{"formula": "NaCaLaBr6", "sg": "P312", "xc": "GGA-PBE", "C13 [GPa]": 15.98, "C33 [GPa]": 27.27, "C44 [GPa]": 12.16}